compound & space group & functional & V/N [Å³ per atom] \\
\hline
InAl$_7$Ir$_2$Ba$_2$ & No. 10 & PBEsol & 21 \\
MoRh6Sn & P4/mmm & PBEsol & 14 \\